gaseous Re(N(CH3)2)Cl4 by r2SCAN-D4//ωB97X-D3(BJ) (remark: the singlet is spin-contaminated, so the true gap may be twice this; strong spin-orbit coupling is left out) => singlet–triplet splitting E(S) − E(T) 33.8 kJ mol⁻¹